First-principles data

We ran r²SCAN on the (0 0 1) surface of B20 NiSi (8.9 Å film) and found that its work function is 4.80 eV. Experiment gives NiSi (Pnma) a work function of 4.84 eV (approximate value). We ran PBEsol on the (100) surface of ZrTiGeSi3 (C2) (4.3 Å film) and found that its work function is 4.06 eV. When a (100) film of Ni2GeSi (about 9 Å thick, with Pd for the outermost Ge) is calculated with LDA, the work function is 5.10 eV. When the (0 0 1) surface of eta-AuSn<sub>4</sub> (Ccce) (6.5 Å film) is calculated with PBEsol, the work function is 4.06 eV. We ran r²SCAN on the (11-20) surface of 3R-CaSi2 (R-3m) (7.6 Å film) and found that its work function is 3.57 eV. We ran PBE on the (1 0 0) surface of YSc<sub>4</sub>N<sub>5</sub> (C2/m) (4.7 Å film) and found that its work function is 3.81 eV. We ran PBEsol on the (100) surface of La3Pb7 (Cmmm) (4.8 Å film) and found that its work function is 3.49 eV. We ran PBEsol on the (0 0 1) surface of Hf<sub>3</sub>Co<sub>2</sub>Ge<sub>3</sub> (Cmcm) (6.6 Å film) and found that its work function is 4.55 eV.